First-principles data

Ag2HgSnSe2Te2 (Fmm2) by DFT (LDA) (remark: doubtful: it includes the strain energy of another functional's geometry) → formation energy -0.1 eV per atom
cubic K2SiH6 by DFT-r2SCAN → formation energy -0.3 eV per atom
In6PBi4Sb (P3m1) by WC → formation energy 0.0 eV per atom
VNiIrPt (Pmmm) by DFT-r2SCAN → formation energy -0.4 eV per atom
W6AlGa2C3 (Cm) by optB86b-vdW (remark: doubtful: it includes the strain energy of another functional's geometry) → formation energy 0.0 eV per atom
ordered Ta1.5Nb1.5Pt (Pmm2) by DFT-r2SCAN → formation energy -0.5 eV per atom
CuAu-ordered AgInSe2 (P-4m2) by DFT-PBEsol → formation energy -0.4 eV per atom [lab value: AgInSe2 (I-42d): formation enthalpy = -241.8 kJ/mol, or -0.6265 eV/atom]
MgAg2SiTe4 (I-42m) by DFT-PBEsol → formation energy -0.2 eV per atom